Compound; Symmetry; Case; Theory; Remark; Result
gaseous CoCl2(OH); -; name: dichloro(hydroxo)cobalt; G0W0@ωB97X-D3(BJ)//ωB97X-D3(BJ); not checked against measurements; "binding energy of the occupied level numbered 1 from the HOMO, degenerate sets counted once 11.4 eV; binding energy of the occupied level numbered 2 from the HOMO, degenerate sets counted once 11.5 eV; binding energy of the occupied level numbered 3 from the HOMO, degenerate sets counted once 11.8 eV; binding energy of the occupied level numbered 4 from the HOMO, degenerate sets counted once 12.0 eV; binding energy of the occupied level numbered 5 from the HOMO, degenerate sets counted once 12.1 eV; binding energy of the occupied level numbered 6 from the HOMO, degenerate sets counted once 12.3 eV"
(001)-oriented polar orthorhombic Hf₀.₅Zr₀.₅O₂ film (space group Pca2_1) between two short-circuited RuAl(110) electrodes; -; 8 cation planes thick, ordered alloy, CsCl-type RuAl strained to fit the film, abrupt single-domain model, polarization counted from cubic fluorite, with 1 O removed for each outermost cation at its top interface, polarized away from the top interface; RPBE on r²SCAN+rVV10 geometries; the same calculation in HSE06 missed its lab check; "electron Schottky barrier height with polarization pointing away from the interface 1.32 eV; E_C − E_F at the interface that the polarisation points towards 1.60 eV; hole Schottky barrier height with polarization pointing away from the interface 2.86 eV; hole Schottky barrier height with polarization pointing toward the interface 2.58 eV"
an intermediate of the gas-phase silylation Ir(cod)Cp + SiH4 → Ir(SiH3)(cod) + CpH; -; "singlet, whose only reacting bonds are the old Ir-C and the new Ir-Si; cod: 1,5-cyclooctadiene"; ωB97X-D3(BJ); -; "iridium–carbon distance for the bond that the reaction cleaves 2.18 Å; Ir–C Mayer BO (bond cleaved in the reaction) 1.11; hydrogen–silicon distance for the bond that the reaction cleaves 2.38 Å; H–Si Mayer BO (bond cleaved in the reaction) 0.12; Ir–Si separation for the bond created by the reaction 2.32 Å; Mayer bond order for the iridium–silicon bond established in the course of the reaction 1.03"
Si; Fd3̄m; As dopant on the Si lattice site at the Shockley partial with 90° between its line and Burgers vector, Burgers vector 1/6⟨112⟩, line along ⟨110⟩, glide plane (111), core structure: glide set, with the single-period reconstruction, one defect per 15.4 Å of line; HSE06 on r²SCAN geometries; not checked against measurements; "stable q (core site, E_F − E_V = E_g/2) 1 e; equilibrium charge state q in the bulk for E_F = E_VBM + E_g/2 1 e; charge transition level ε(+1/0) at the dislocation core, relative to the bulk VBM 0.70 eV; charge transition level ε(0/-1) at the dislocation core, relative to the bulk VBM 0.85 eV"
ZrSi2; Cmcm; Ge migration by the vacancy mechanism, on Si's site, paired with a vacancy of Si, axes c < a < b; DFT-r2SCAN; -; "QTAIM charge of Ge in the ground-state configuration -1.14 e; m_Ge, lowest-energy state 0 Bohr magnetons; relaxation volume in the lowest-energy state -3.1 Å^3; shortest Ge-Si distance in the lowest-energy state 2.40 Å; shortest Ge-Zr distance in the lowest-energy state 2.72 Å"
amorphous MgAl2O4; -; one Kr atom, at one cell's lowest site, centred 0.26 Å from the nearest atom of the undisturbed glass, closest contact Kr to Mg 2.60 Å, at rest; r²SCAN+rVV10; "a learned potential made the glass; bonds of the glass change"; "ω_harm of the guest (highest mode, fixed host) 190 cm^-1; 2nd highest harmonic normal-mode frequency of the gas species with the glass network fixed 150 cm^-1; 3rd largest harmonic wavenumber of the guest species with the host immobilized 100 cm^-1"
transition state for the gas-phase protolysis reaction SiCl(CH₃)(OCH₃)₂ + CH₃OH → SiCl(OCH₃)₃ + CH₄; -; via the spin-singlet route; ωB97X-D3(BJ); -; "imaginary frequency magnitude 1261 cm^-1; Si···H separation in the additional bonding contact between the reactants 1.84 Å; Mayer bond order (MBO) of the additional Si–H bond linking the reactants 0.15; net Hirshfeld charge on the first reactant moiety -0.14 e"
amorphous indium-zinc oxide (1:3 In:Zn); -; O atom (bonded to 4 Zn at 1.93 to 1.99 Å), no defects, quench #6; LAK on r²SCAN geometries; "such values missed their lab check; a learned potential made the glass"; C_Q (e²qQ/h) of ¹⁷O -1.59 MHz
amorphous gallium-zinc oxide (2:1 Ga:Zn); -; "O atom (bonded to 3 Ga; to 4 Ga without the defect; 3.97 Å from the defect) at an O vacancy holding two H (charge +2; as one H on metal and a hydroxyl; the missing O was bonded to 2 Ga and 1 Zn; nearest metals Ga at 1.7 Å, Zn at 2.0 Å, Ga at 2.5 Å, Zn at 2.9 Å and Ga at 3.1 Å)"; DFT-r2SCAN; "not checked against measurements; a learned potential made the glass; includes a lasting rearrangement of the glass; without the cell's charged background, about 0.2 eV higher per unit of positive charge; with the core hole its sign may differ"; "O 1s binding energy shift without final-state effects, relative to the O average in the defect-free film 0.46 eV; O 1s binding energy shift in the initial-state approximation, relative to the same atom without the defect 0.82 eV"
gas-phase dissociative electron attachment e⁻ + AlMe3(PH3) → AlMe2(PH3)⁻ (as loosely held pieces) + CH3; -; -; CCSD(T)//ωB97X-D3(BJ); not checked against measurements; thermodynamic threshold energy at 0 K 2.83 eV
the reaction CH3C(CH2)CH3* → CH3C(CH2)CH2* + H* on Al/Cu-terminated θ-CuAl2(101); -; -; rev-vdW-DF2; this method missed its lab check; "energy barrier for the surface reaction from the adsorbed initial state 0.62 eV; apparent activation energy relative to the gas-phase reactant 0.16 eV"
c-BN; -; vanadium substitutional on B, S = 1 center with charge 0, pseudo-T_d symmetry; DD-PBE0 on HSE06 geometries; -; "total spin population on the B atoms 0.13 electrons; total spin population on the N atoms 0.08 electrons; total spin population on the V atoms 1.79 electrons"
amorphous indium-gallium oxide (1:5 In:Ga); -; hydroxyl's H at interstitial H (charge +1); HSE06 on r²SCAN geometries; "such values missed their lab check, which had only other elements; a learned potential made the glass; some sites include a lasting rearrangement of the glass"; "average absolute value of C_Q(²H) across 32 sites 0.226 MHz; ²H nuclear quadrupole coupling constant C_Q (absolute value, minimum over 32 sites) 0.116 MHz; ²H C_Q magnitude (max. of 32 sites) 0.292 MHz; 1σ variation over 32 sites in the unsigned ²H NMR quadrupolar coupling C_Q 0.049 MHz; site-averaged ²H quadrupolar coupling magnitude abs(C_Q) over 14 sites with the host O bonded to 2 Ga 0.230 MHz; magnitude of the ²H NQCC C_Q, 5-site average for O–H groups bound through O to 2 In and 1 Ga 0.255 MHz"
gas-phase transition state leading from Ir(CH₂CHCH₂)(CO)₂ and CH₃OH to the oxidative-addition product IrH(CH₂CHCH₂)(CH₃O)(CO)₂; -; via the spin-singlet route; ωB97X-D3(BJ); -; "imaginary frequency magnitude 1301 cm^-1; net Hirshfeld charge on the first reactant moiety 0.13 e"
amorphous In-Zn oxide (In:Zn = 1:5); -; "In atom (with a share of the trapped electrons; neighbours O at 2.11, 2.15 and 2.17 Å; nearest metal Zn at 2.52 Å; 1.65 Å from the defect) at an O vacancy with one H 3.5 Å away (charge -1; as H on metal; the missing O was bonded to 1 In and 3 Zn; the metals nearest to the vacant site are In at 1.6 Å, Zn at 1.9 Å, Zn at 2.6 Å, Zn at 2.6 Å and Zn at 3.0 Å)"; DFT-r2SCAN; "not checked against measurements; a learned potential made the glass; metals trap two of the electrons, and in HSE06 such forms are almost never as stable as charge +1; includes a lasting rearrangement of the glass; without the cell's charged background, about 0.2 eV higher per unit of positive charge; with the core hole its sign may differ"; "In 1s binding energy shift without final-state effects, relative to the In average in the defect-free film 0.20 eV; In 1s binding energy shift in the initial-state approximation, relative to the same atom without the defect -0.01 eV"
TaTiN₂; I4₁/amd; Mg interstitial migration, ordered alloy; DFT-r2SCAN; -; "Q_B(Mg, TS) from Bader charge analysis 1.63 e; local magnetic moment on Mg in the transition state 0 Bohr magnetons; transition-state relaxation volume 21.0 Å^3; shortest Mg-N interatomic distance at the saddle point 1.85 Å; shortest Mg-Ti interatomic distance at the saddle point 2.15 Å; shortest Mg-Ta interatomic distance at the saddle point 2.40 Å"